First-principles data

O vacancy binding two H atoms in amorphous In-Ga-Zn-O (In:Ga:Zn = 2:1:3) by r2SCAN (remark: a learned potential made the glass; not checked against measurements) → site-to-site standard deviation of the lowest H hopping barrier, metal-to-metal hops, q = 0 0.61 eV
O vacancy in amorphous Ga–Zn–O with a cation ratio Ga:Zn of 2:1 by HSE06 (relaxed in HSE06) (remark: a learned potential made the glass; not checked against measurements) → standard deviation across sites of the minimum activation energy for a single vacancy jump, in the +2 charge state 0.53 eV
oxygen vacancy (V_O) in low-density amorphous InGaZnO₄ (ρ = 4.75 g/cm³) by DD-PBE0 (remark: a learned potential made the glass; not checked against measurements) → standard deviation across sites of the minimum activation energy for a single vacancy jump, in the +2 charge state 0.36 eV
O vacancy occupied by two H in amorphous In₂O₃ by HSE06 (remark: a learned potential made the glass; not checked against measurements; in r2SCAN it would probably ionise first at some sites) → site-to-site standard deviation of the lowest single-hop barrier from two metal-bound H atoms to one metal-bound H and a hydroxyl group in charge state 0 0.20 eV, site-to-site standard deviation of the lowest H hopping barrier, metal-to-metal hops, q = 0 0.46 eV
an O vacancy holding one H in amorphous In-Ga-Zn oxide (In:Ga:Zn = 2:3:1) by DD-PBE0 (remark: a learned potential made the glass; not checked against measurements; in r2SCAN it would probably ionise first at some sites) → site-to-site standard deviation of the minimum single-hop barrier from metal-bound H to a hydroxyl, q = +1 0.35 eV, site-to-site standard deviation of the lowest H hopping barrier, metal-to-metal hops, q = +1 0.61 eV
interstitial hydrogen in amorphous indium gallium zinc oxide (In:Ga:Zn = 2:1:2) by HISS (remark: a learned potential made the glass; not checked against measurements; in r2SCAN it would probably ionise first at some sites) → site-to-site standard deviation of the lowest H hopping barrier, metal-to-metal hops, q = -1 0.33 eV
interstitial H in non-crystalline Ga₂O₃ by HSE06 (remark: a learned potential made the glass; not checked against measurements; in r2SCAN it would probably ionise first at some sites) → site-to-site standard deviation of the lowest H hopping barrier, metal-to-metal hops, q = -1 0.47 eV
interstitial hydrogen in amorphous indium gallium zinc oxide (In:Ga:Zn = 5:1:3) by HSE06 (relaxed in HSE06) (remark: a learned potential made the glass; not checked against measurements; in r2SCAN it would probably ionise first at some sites; a larger cell would probably lower r2SCAN's barrier at some sites) → site-to-site standard deviation of the lowest H hopping barrier, metal-to-metal hops, q = -1 0.34 eV